Computed values

Crystal; Space group; Case; Method; Remark; Highest zone-center phonon frequency [cm⁻¹]
ordered Mg0.5Cd0.5S0.5Te0.5; P3m1; +1% axial strain along [0001] at fixed cross-section; hybrid DFT (HSE06); without LO-TO splitting; 337